DFT results

| compound | symmetry | method | bulk modulus K [GPa] |
|---|---|---|---|
| ZnIn2SnO6 | R3 | r²SCAN | 166 |
| Rb2Sn3O7 | P-1 | r²SCAN | 65 |